DFT results

Compound; Symmetry; Case; Functional; Remark; Result
diamond-cubic Ge; Fd3̄m; substitutional palladium atom, spin-polarized, total moment 1 μB at charge state +1 and 0 μB at charge state 0; DD-r2SCAN; "the spin is unsure; such values missed their lab check"; "structural relaxation energy of the q = +1 state from the atomic positions of the q = 0 state 0.09 eV; Huang-Rhys parameter for charge state +1, from the relaxed geometry of charge state 0 13; energy of the effective phonon mode at charge +1, 1D configuration coordinate for the +1/0 transition 7 meV; structural relaxation energy of the q = 0 state from the atomic positions of the q = +1 state 0.10 eV; Huang-Rhys parameter for charge state 0, from the relaxed geometry of charge state +1 11; energy of the effective phonon mode at charge 0, 1D configuration coordinate for the +1/0 transition 9 meV"
m-HfO₂; -; substitutional niobium on the hafnium site complexed with hydrogen in an interstitial position, total spin moment of 1 μB in the -1 charge state and 2 μB in the -2 charge state, with a metastable structure in the -1 charge state; DD-r2SCAN; "the pair isn't bound at some charges; such values missed their lab check"; "structural relaxation energy of the q = -1 state from the atomic positions of the q = -2 state 1.02 eV; Huang-Rhys parameter for charge state -1, from the relaxed geometry of charge state -2 18; energy of the effective phonon mode at charge -1, 1D configuration coordinate for the -1/-2 transition 50 meV; structural relaxation energy of the q = -2 state from the atomic positions of the q = -1 state 1.02 eV; Huang-Rhys parameter for charge state -2, from the relaxed geometry of charge state -1 19; energy of the effective phonon mode at charge -2, 1D configuration coordinate for the -1/-2 transition 48 meV"
β-Si₃N₄; -; substitutional magnesium on the silicon site complexed with hydrogen in an interstitial position, spin-polarized, total moment 1 μB at charge state -2 and 0 μB at charge state -3; r2SCAN meta-GGA; "one charge is never the lowest (negative U); it has rearranged away from the named sites; the pair isn't bound at some charges; such values missed their lab check"; "structural relaxation energy of the q = -2 state from the atomic positions of the q = -3 state 1.82 eV; structural relaxation energy of the q = -3 state from the atomic positions of the q = -2 state 1.88 eV"
rutile SnO2; P42/mnm; vanadium (V, which isn't a vacancy) on Sn's site, net spin 1 μB at charge +2 and 0 μB at charge +1; HSE06 hybrid DFT; "from an extrapolated curve; such values missed their lab check"; "structural relaxation energy of the q = +2 state from the atomic positions of the q = +1 state 1.25 eV; Huang-Rhys parameter for charge state +2, from the relaxed geometry of charge state +1 40"
A-type La₂O₃; -; substitutional nickel on the lanthanum site, spin-polarized, total moment 4 μB at charge state +1 and 3 μB at charge state 0; HISS; "the same atoms are lower as another defect; such values missed their lab check"; "structural relaxation energy of the q = +1 state from the atomic positions of the q = 0 state 1.14 eV; Huang-Rhys parameter for charge state +1, from the relaxed geometry of charge state 0 41; energy of the effective phonon mode at charge +1, 1D configuration coordinate for the +1/0 transition 23 meV; structural relaxation energy of the q = 0 state from the atomic positions of the q = +1 state 1.25 eV; Huang-Rhys parameter for charge state 0, from the relaxed geometry of charge state +1 41; energy of the effective phonon mode at charge 0, 1D configuration coordinate for the +1/0 transition 26 meV"
c-Si; -; substitutional germanium atom complexed with a silicon self-interstitial, total spin moment of 1 μB in the +1 charge state and 0 μB in the 0 charge state, with a metastable structure in the +1 charge state; r2SCAN meta-GGA; "it has rearranged away from the named sites; one charge is never the lowest (negative U); such values missed their lab check"; "structural relaxation energy of the q = +1 state from the atomic positions of the q = 0 state 0.25 eV; structural relaxation energy of the q = 0 state from the atomic positions of the q = +1 state 0.31 eV"
sinoite (Si₂N₂O); -; oxygen on the nitrogen site, spin-polarized, total moment 0 μB at charge state +1 and 1 μB at charge state 0; HISS; "one charge is never the lowest (negative U); such values missed their lab check"; structural relaxation energy of the q = +1 state from the atomic positions of the q = 0 state 3.15 eV
zincite (ZnO); -; substitutional nickel on the zinc site, spin-polarized, total moment 3 μB at charge state +1 and 2 μB at charge state 0; HISS; such values missed their lab check; "structural relaxation energy of the q = +1 state from the atomic positions of the q = 0 state 1.02 eV; Huang-Rhys parameter for charge state +1, from the relaxed geometry of charge state 0 17; energy of the effective phonon mode at charge +1, 1D configuration coordinate for the +1/0 transition 57 meV; structural relaxation energy of the q = 0 state from the atomic positions of the q = +1 state 1.07 eV; Huang-Rhys parameter for charge state 0, from the relaxed geometry of charge state +1 19; energy of the effective phonon mode at charge 0, 1D configuration coordinate for the +1/0 transition 53 meV"